DFT results

the reaction SiH3SiH2* → SiH3* + SiH2* on Ni-terminated δ-Ni2Si(100) (axes b < a < c) by harmonic transition-state theory on rev-vdW-DF2 (remark: this method missed its lab check on barriers; the barrier may be too low, as DFT didn't follow the whole path) => log10 of the reverse rate coefficient in s⁻¹ per surface site at 300 °C, for unit coverages of the reacting species 6.7
TiN(111) surface with a full O monolayer at bulk-continuation N sites, one in three O present as O-H, reaction [C5H13O2Si]* + Ru(tmm)(CO)3 → [C5H13O2Si]Ru(tmm)(CO)2* + CO (Ru(tmm)(CO)3 = tricarbonyl(trimethylenemethane)ruthenium) at a full inhibitor layer of trimethoxy(propyl)silane (bound by Si(nPr)(OMe)3 + H* → SiC5H13O2* + CH4O; 1.8 per nm²), less one molecule per cell,, 1.62 nm² surface unit cell by optB88-vdW//r2SCAN+rVV10 (remark: not checked against measurements) => apparent activation energy relative to the separated reactants 0.82 eV, activation energy from the adsorbed state 1.81 eV, reaction energy before product desorption, relative to the separated reactants 0.55 eV, energy of the separated products relative to the separated reactants 0.90 eV
gaseous Fe(CO)3(NCMe), name: (acetonitrile)tricarbonyliron by B2GP-PLYP-D3(BJ)//ωB97X-D3(BJ) (remark: not checked against measurements; spin-contaminated; a ground state's spin is unsure) => adiabatic ionization energy 6.12 eV
elementary step SiFI* → SiF* + I* on the Si-terminated (011) surface of PtSi (axes b < a < c) by r2SCAN+rVV10//rev-vdW-DF2 (remark: the same calculation in rev-vdW-DF2 missed its lab check) => forward barrier E$_a$,fwd, referenced to the adsorbed reactant 0.05 eV